Calculated properties

compound & case & theory & remark & ΔE_ads for the molecularly adsorbed state (negative = stable) [eV] \\
\hline
bare Cu(111) surface & H2O adsorbed on a full inhibitor layer of butyl(dimethylamino)dimethylsilane (bound by SiMe2(nBu)(NMe2) → SiC8H20N* + ½ H2; 1.3 per nm²), simulation cell cross-section 1.48 nm² & RPBE//r2SCAN+rVV10 & r2SCAN+rVV10 missed its lab check on layers' densities and losses & -0.07 \\
bare TiN(100) & trihydrido(trimethylamine)aluminium adsorbed on a full inhibitor layer of butanethiol (bound by BuSH → C4H9S* + ½ H2; 5.6 per nm²), 1.78 nm² cell & rev-vdW-DF2//r2SCAN+rVV10 & not checked against measurements; the reference layer relaxed to a lower form & -0.26 \\
amorphous SiO2 with 4.1 OH per nm² & H2 adsorbed on a full inhibitor layer of octylphosphonic acid (bound by OctPO3H2 + OH* → PC8H18O3* + H2O; 4.1 per nm²), 1.45 nm² cell & r2SCAN+rVV10 & this method missed its lab check on layers' densities and losses; one patch of a glass that a learned potential made; the reference surface relaxed to a lower form; the slab has a lower form & -0.04 \\
bare W(110) surface & tetrakis(ethylmethylamido)hafnium adsorbed on a full inhibitor layer of aniline (bound by aniline → C6H6N* + ½ H2; 2.7 per nm²), less one molecule per cell,, simulation cell cross-section 1.48 nm² & rev-vdW-DF2//r2SCAN+rVV10 & not checked against measurements & -1.06 \\
hydroxylated monoclinic HfO2(-111) slab with a terminal OH density of 2.3 nm⁻² and a bridging OH density of 2.3 nm⁻² & HfCl4 adsorbed on a full inhibitor layer of aniline (bound by aniline + OH* → C6H6N* + H2O; 4.6 per nm²), less one molecule per cell,, simulation cell cross-section 1.31 nm² & rev-vdW-DF2//r2SCAN+rVV10 & not checked against measurements & -0.54 \\
bare Ru(0001) surface & (2,4-dimethylpentadienyl)(ethylcyclopentadienyl)ruthenium adsorbed on a full inhibitor layer of ethanol (bound by EtOH → C2H5O* + ½ H2; 5.7 per nm²), less one molecule per cell,, simulation cell cross-section 1.57 nm² & rev-vdW-DF2//r2SCAN+rVV10 & not checked against measurements & -0.53 \\